Calculated properties

crystal, space group, system, theory, result
Mn₂BaF₇, "C2/c, No. 15", -, PBE+U, E_form -3.27 eV/atom
GaNaSi₂O₆ clinopyroxene, -, +2.25% [100] uniaxial strain, PET-OMAD-S (machine-learned potential), energy difference ΔE with respect to the unstrained lattice 2.493 meV atom⁻¹; uniaxial stress (tension positive) 3.306 GPa